DFT results

DD-r2SCAN gives substitutional Ag on the Si site (AgSi) in zinc-blende Si₀.₅Ge₀.₅ (F-43m) (ordered-alloy cell, N↑ − N↓ equivalent to 1 μB with defect charge 0 and 2 μB with defect charge -1) (remark: the spin is unsure; such values missed their lab check) an emission width at 0 K (electron capture at charge 0) of 0.04 eV and an emission width at 0 K (hole capture at charge -1) of 0.07 eV.